With HSE06, we obtain for a (001) slab of TaMo (film thickness ~11 Å, {110}-oriented with respect to the parent cubic axes) a density of electronic states g(E) within roughly 0.2 eV on either side of the Fermi level of 0.634 states/eV per atom.
Calculations on a (10$\bar{1}$0) slab of Sr$_{2}$Zn$_{6}$Ga$_{3}$ (film thickness ~13 Å, plane indexed on the ordered lattice) with SOGGA yield a density of electronic states g(E) within roughly 0.2 eV on either side of the Fermi level of 0.425 states/eV per atom.